Computed values

Task: estimate the optB86b-vdW result for a Se dopant on a F site (Se_F) (site 3 of 3) in indium(I) tetrafluoroborate [Pnma] (1 of 16 replaced).
Answer: computed largest gap near EF 1.869 eV and computed energy separation between the highest filled and lowest empty states 0.000 eV

Task: estimate the DFT (r2SCAN) result for Zr3Ge3N8 [R3].
Answer: computed largest gap near EF 2.702 eV and computed energy separation between the highest filled and lowest empty states 2.702 eV